RPBE//rev-vdW-DF2 predicts that the reaction H2O* + O* → 2 OH* on Ru(10-11) has an E_act vs. separately adsorbed reactants of 0.53 eV. r2SCAN molecular dynamics gives one impact of a neutral 25 eV Ar atom on Si(100)-2×1 fully covered by H-Si-Si-H dimers (incident along the normal, on a line that passes 1.92 Å from Si 1.2 Å below the top and 0.14 Å from Si 2.5 Å below the top, slab at 0 K, depths below the host's highest atom, negative above it) (remark: one trajectory, not a mean) an E_kin,slab(t = 40.2 fs) of 6.13 eV, an E_kin,slab(t = 42.1 fs) of 8.85 eV, an E_kin,slab(t = 166.7 fs) of 4.04 eV, an E_kin,slab(t = 292.1 fs) of 5.50 eV, an E_kin,slab(t = 417.5 fs) of 3.09 eV and an E_kin,slab(t = 542.9 fs) of 2.83 eV. r2SCAN on r2SCAN+rVV10 geometries predicts that a C atom (bonded to H, 2 C and Ru; one of 9 alike) of intact adsorbed RuCp2 on Ir(111)-(2×2) with 0.25 ML of O in fcc sites (adsorption density 0.98 nm⁻²) (remark: partly dissociated, with a bond stretched by over 18%; the hole is probably overscreened in this small cell) has a Bader charge of C with the core hole (hole charge included) of -1.25 e and a Bader electron gain ΔN of the adsorbate in response to core ionization (overestimates the transferred charge) of 0.57. HSE06 on r2SCAN geometries gives a Zn atom (bonded to 5 O; to 4 O without the defect; 2.98 Å from the defect) at interstitial H (charge -1; as a hydroxyl; nearest metals Ga at 2.4 Å, Zn at 2.5 Å, Zn at 2.6 Å, Ga at 2.8 Å and Ga at 3.0 Å) in In-Ga-Zn oxide (amorphous, 1:1:4 metal atomic ratio) (remark: such values missed their lab check; a learned potential made the glass; it may ionize in a larger cell; metals trap two of the electrons, and in HSE06 such forms are almost never as stable as charge +1) a C_Q(⁶⁷Zn) of -25.7 MHz.